Calculated properties

At the LDA level, the (110) surface of TaN (space group I41md) (17.4 Å film) shows a conduction band minimum below the vacuum level of 3.09 eV.